Calculated properties

compound	symmetry	theory	result
TaVB4	Immm	DFT-r2SCAN	Vzz(Ta) 6.63 ×10²¹ V/m²; asymmetry parameter of the electric field gradient at Ta 0.23; magnitude of e²qQ/h at the Ta site 508 MHz; Ta NQR frequency ν_NQR (highest line) 108 MHz; Vzz(V) 1.71 ×10²¹ V/m²; asymmetry parameter of the electric field gradient at V 0.50
Pb5H2Cl12	P-1	r2SCAN+rVV10	Vzz(H) 1.77 ×10²¹ V/m²; asymmetry parameter of the electric field gradient at H 0.03; magnitude of e²qQ/h at the H site 0.122 MHz; H NQR frequency ν_NQR (highest line) 0.093 MHz
BaCuMgSe3	Cmcm	DFT-r2SCAN	Vzz(Ba) -1.35 ×10²¹ V/m²; asymmetry parameter of the electric field gradient at Ba 0.29; magnitude of e²qQ/h at the Ba site 7.70 MHz; Ba NQR frequency ν_NQR (highest line) 3.90 MHz; Vzz(Cu) 1.50 ×10²¹ V/m²; asymmetry parameter of the electric field gradient at Cu 0.88
PbZrO3	Pnma	DFT-r2SCAN	Vzz(Pb) -11.3 ×10²¹ V/m²; asymmetry parameter of the electric field gradient at Pb 0.81; Vzz(Zr) 1.26 ×10²¹ V/m²; asymmetry parameter of the electric field gradient at Zr 0.72; magnitude of e²qQ/h at the Zr site 5.35 MHz; Zr NQR frequency ν_NQR (highest line) 1.48 MHz
RbZnSbBr6	P312	r2SCAN+rVV10	Vzz(Br) -21.0 ×10²¹ V/m²; asymmetry parameter of the electric field gradient at Br 0.71; magnitude of e²qQ/h at the Br site 157 MHz; Br NQR frequency ν_NQR (highest line) 84.9 MHz
TiTa2C2	C2/c	DFT-r2SCAN	Vzz(Ti) -2.27 ×10²¹ V/m²; asymmetry parameter of the electric field gradient at Ti 0.63; magnitude of e²qQ/h at the Ti site 13.5 MHz; Ti NQR frequency ν_NQR (highest line) 2.78 MHz; Vzz(C) -0.44 ×10²¹ V/m²; asymmetry parameter of the electric field gradient at C 0.63
Y3Mg3CuZnGa	P-6	DFT-r2SCAN	Vzz(Y) -4.62 ×10²¹ V/m²; asymmetry parameter of the electric field gradient at Y 0.91; Vzz(Mg) 0.10 ×10²¹ V/m²; asymmetry parameter of the electric field gradient at Mg 0.33; magnitude of e²qQ/h at the Mg site 0.457 MHz; Mg NQR frequency ν_NQR (highest line) 0.134 MHz
Cs2TlPaF8	I-4m2	DFT-r2SCAN	Vzz(Tl) -1.94 ×10²¹ V/m²; asymmetry parameter of the electric field gradient at Tl 0.00; Vzz(Pa) -0.45 ×10²¹ V/m²; asymmetry parameter of the electric field gradient at Pa 0.00; Vzz(F) 5.01 ×10²¹ V/m²; asymmetry parameter of the electric field gradient at F 0.05
SrAu2Al5	Immm	DFT-r2SCAN	Vzz(Sr) 6.43 ×10²¹ V/m²; asymmetry parameter of the electric field gradient at Sr 0.05; magnitude of e²qQ/h at the Sr site 47.4 MHz; Sr NQR frequency ν_NQR (highest line) 7.90 MHz
TiTe	Pnma	DFT-r2SCAN	Vzz(Ti) -1.84 ×10²¹ V/m²; asymmetry parameter of the electric field gradient at Ti 0.22; magnitude of e²qQ/h at the Ti site 11.0 MHz; Ti NQR frequency ν_NQR (highest line) 2.34 MHz; Vzz(Te) 3.19 ×10²¹ V/m²; asymmetry parameter of the electric field gradient at Te 0.46
hexagonal close-packed Ru	-	DFT-r2SCAN	Vzz(Ru) -1.19 ×10²¹ V/m²; asymmetry parameter of the electric field gradient at Ru 0.00; magnitude of e²qQ/h at the Ru site 13.2 MHz; Ru NQR frequency ν_NQR (highest line) 3.97 MHz
Sc6Ni5Ga	Cmmm	DFT-r2SCAN	Vzz(Ga) -0.79 ×10²¹ V/m²; asymmetry parameter of the electric field gradient at Ga 0.01; magnitude of e²qQ/h at the Ga site 3.25 MHz; Ga NQR frequency ν_NQR (highest line) 1.62 MHz
Zr3NiAl2N	Fd-3m	DFT-r2SCAN	Vzz(Zr) -4.60 ×10²¹ V/m²; asymmetry parameter of the electric field gradient at Zr 0.30; magnitude of e²qQ/h at the Zr site 19.6 MHz; Zr NQR frequency ν_NQR (highest line) 5.77 MHz; Vzz(Ni) -2.17 ×10²¹ V/m²; asymmetry parameter of the electric field gradient at Ni 0.00
ZrTiAl	Cmcm	DFT-r2SCAN	Vzz(Zr) -0.66 ×10²¹ V/m²; asymmetry parameter of the electric field gradient at Zr 0.13; magnitude of e²qQ/h at the Zr site 2.79 MHz; Zr NQR frequency ν_NQR (highest line) 0.834 MHz; Vzz(Ti) 1.34 ×10²¹ V/m²; asymmetry parameter of the electric field gradient at Ti 0.32
RbLiBi2Se4	Cmcm	r2SCAN+rVV10	Vzz(Rb) 1.55 ×10²¹ V/m²; asymmetry parameter of the electric field gradient at Rb 0.96; magnitude of e²qQ/h at the Rb site 5.00 MHz; Rb NQR frequency ν_NQR (highest line) 2.86 MHz; Vzz(Li) -0.083 ×10²¹ V/m²; asymmetry parameter of the electric field gradient at Li 0.77
FrMnCl3	P63/mmc	r2SCAN+U+rVV10	Vzz(Fr) 7.34 ×10²¹ V/m²; asymmetry parameter of the electric field gradient at Fr 0.00; Vzz(Mn) -0.46 ×10²¹ V/m²; asymmetry parameter of the electric field gradient at Mn 0.00; magnitude of e²qQ/h at the Mn site 3.67 MHz; Mn NQR frequency ν_NQR (highest line) 1.10 MHz
C7H15NO4	P21	r2SCAN+rVV10	Vzz(N) 0.31 ×10²¹ V/m²; asymmetry parameter of the electric field gradient at N 0.57; magnitude of e²qQ/h at the N site 0.152 MHz; N NQR frequency ν_NQR (highest line) 0.136 MHz
Ba3HfRu2O9	P63/mmc	DFT-r2SCAN	Vzz(Hf) 2.98 ×10²¹ V/m²; asymmetry parameter of the electric field gradient at Hf 0.01; magnitude of e²qQ/h at the Hf site 243 MHz; Hf NQR frequency ν_NQR (highest line) 52.0 MHz; Vzz(Ru) 10.0 ×10²¹ V/m²; asymmetry parameter of the electric field gradient at Ru 0.03
MgZr5Rh6	Immm	DFT-r2SCAN	Vzz(Mg) -0.31 ×10²¹ V/m²; asymmetry parameter of the electric field gradient at Mg 0.54; magnitude of e²qQ/h at the Mg site 1.47 MHz; Mg NQR frequency ν_NQR (highest line) 0.419 MHz
BaMnAsF	P4/nmm	DFT-r2SCAN	Vzz(Ba) -0.63 ×10²¹ V/m²; asymmetry parameter of the electric field gradient at Ba 0.00; magnitude of e²qQ/h at the Ba site 3.61 MHz; Ba NQR frequency ν_NQR (highest line) 1.80 MHz; Vzz(Mn) 2.15 ×10²¹ V/m²; asymmetry parameter of the electric field gradient at Mn 0.00
YMg4Al2	Cmmm	DFT-r2SCAN	Vzz(Y) 3.60 ×10²¹ V/m²; asymmetry parameter of the electric field gradient at Y 0.04; Vzz(Al) -0.26 ×10²¹ V/m²; asymmetry parameter of the electric field gradient at Al 0.37; magnitude of e²qQ/h at the Al site 0.917 MHz; Al NQR frequency ν_NQR (highest line) 0.268 MHz
Li2MgPd4Al	R-3m	DFT-r2SCAN	Vzz(Li) 0.00 ×10²¹ V/m²; Vzz(Mg) 0.07 ×10²¹ V/m²; asymmetry parameter of the electric field gradient at Mg 0.00; magnitude of e²qQ/h at the Mg site 0.315 MHz; Mg NQR frequency ν_NQR (highest line) 0.095 MHz; Vzz(Al) -0.28 ×10²¹ V/m²
Li2AgBi3Se6	C2/m	DFT-r2SCAN	Vzz(Li) 0.013 ×10²¹ V/m²; asymmetry parameter of the electric field gradient at Li 0.31; magnitude of e²qQ/h at the Li site 0.012 MHz; Li NQR frequency ν_NQR (highest line) 0.006 MHz; Vzz(Ag) 2.21 ×10²¹ V/m²; asymmetry parameter of the electric field gradient at Ag 0.23
Y10RuZn3	P63/mmc	DFT-r2SCAN	Vzz(Ru) 9.92 ×10²¹ V/m²; asymmetry parameter of the electric field gradient at Ru 0.00; magnitude of e²qQ/h at the Ru site 110 MHz; Ru NQR frequency ν_NQR (highest line) 33.1 MHz; Vzz(Zn) 3.15 ×10²¹ V/m²; asymmetry parameter of the electric field gradient at Zn 0.65
RbMoBr3Cl3	Cm	r2SCAN+U+rVV10	Vzz(Rb) -0.95 ×10²¹ V/m²; asymmetry parameter of the electric field gradient at Rb 0.42; magnitude of e²qQ/h at the Rb site 3.06 MHz; Rb NQR frequency ν_NQR (highest line) 1.58 MHz; Vzz(Mo) 10.3 ×10²¹ V/m²; asymmetry parameter of the electric field gradient at Mo 0.01
RhF5	C2/c	r2SCAN+rVV10	Vzz(Rh) -19.7 ×10²¹ V/m²; asymmetry parameter of the electric field gradient at Rh 0.04
Cs2CdSnF6	P4/mmm	DFT-r2SCAN	Vzz(Sn) 6.36 ×10²¹ V/m²; asymmetry parameter of the electric field gradient at Sn 0.00
Mn2TaO5	Cmcm	r2SCAN+U	Vzz(Mn) 3.15 ×10²¹ V/m²; asymmetry parameter of the electric field gradient at Mn 0.33; magnitude of e²qQ/h at the Mn site 25.1 MHz; Mn NQR frequency ν_NQR (highest line) 7.39 MHz; Vzz(Ta) 8.42 ×10²¹ V/m²; asymmetry parameter of the electric field gradient at Ta 0.68
Y2Pd3Al	P63/mmc	DFT-r2SCAN	Vzz(Y) 1.82 ×10²¹ V/m²; asymmetry parameter of the electric field gradient at Y 0.00; Vzz(Pd) -6.56 ×10²¹ V/m²; asymmetry parameter of the electric field gradient at Pd 0.47; magnitude of e²qQ/h at the Pd site 105 MHz; Pd NQR frequency ν_NQR (highest line) 30.2 MHz
YB12H12	C2/c	DFT-r2SCAN	Vzz(Y) -5.69 ×10²¹ V/m²; asymmetry parameter of the electric field gradient at Y 0.85
Cr4N	I41md	DFT-r2SCAN	Vzz(N) -1.12 ×10²¹ V/m²; asymmetry parameter of the electric field gradient at N 0.16; magnitude of e²qQ/h at the N site 0.551 MHz; N NQR frequency ν_NQR (highest line) 0.436 MHz
Ti4C2PS	P-6m2	DFT-r2SCAN	Vzz(C) 0.32 ×10²¹ V/m²; asymmetry parameter of the electric field gradient at C 0.00; Vzz(P) -2.77 ×10²¹ V/m²; asymmetry parameter of the electric field gradient at P 0.00; Vzz(S) 2.19 ×10²¹ V/m²; asymmetry parameter of the electric field gradient at S 0.00